DFT results

PBE+D3(BJ) predicts that zinc-blende AlP (F-43m) (+1.6% biaxial strain in the (001) plane, other dimensions held) has a CBM effective mass of 0.33 m_e.